When a neutral Ge-on-Si antisite (GeSi) (site 5 of 5) in Ge₆Si₅C [No. 156] (36 atoms/cell) is calculated with DFT-PBEsol, the mean outward shift of the defect site's first shell of neighbours is 0.036 Å and the largest shift of a host atom is 0.044 Å.